Simulation summary

Nb3MoTe2 (P4mm, No. 99), (001) surface / rev-vdW-DF2 / surface energy 0.3 J/m²
La2Pt2O7 (Fd-3m, No. 227), (111) surface / r2SCAN (remark: may be polar) / surface energy 1.3 J/m²
Rb3Ag2H4I4F5 (P-42m, No. 111), (101) surface / r2SCAN / surface energy 0.1 J/m²
Li3CdAsSe (R-3m, No. 166), (10-14) surface / r2SCAN+rVV10 / surface energy 0.5 J/m²